{"formula": "ordered AlAs0.2Sb0.8", "sg": "Imm2", "case": "in the Ga5AsSb4 lattice", "xc": "HSE06", "calculated smallest direct gap [eV]": 1.552}